DFT results

Within RPBE, Mn segregated to a substitutional site at the Σ5 (310)[001] STGB in fcc Cu (one Mn atom per 0.20 nm² of boundary, pulled along its normal at 0 K with the lateral lattice held, 40-site bicrystal 3.6 Å across at its narrowest with boundaries 12 Å apart, strain counted from the clean bicrystal's length, tension positive) (remark: not fully relaxed) is found to have a normal component of stress at 19.5% extension of 9.7 GPa and a normal component of stress at 21% extension of 10.2 GPa.